Computed values

Ga7AlAs8 in F-43m, Nb on Al's site, an ordered alloy by HSE06 hybrid DFT -> distance between Nb and its nearest neighbor As in the +1 charge state 2.50 Å, displacement of Nb from the lattice site in charge state +1 0.07 Å, distance between Nb and its nearest neighbor As in the 0 charge state 2.52 Å, displacement of Nb from the lattice site in charge state 0 0.03 Å